1. ScZr2Zn9 [#166]: r²SCAN magnetization 0.13 T, spin polarization at the Fermi level -18 %
2. Na2LiRhCl6 [R3]: HSE06 computed band gap 3.70 eV
3. MnZr3Se6 [#148]: HSE06 computed band gap 0.00 eV
4. Ba3CoNb2O9 [P-3m1]: r²SCAN+U formation energy from the elements -3.06 eV per atom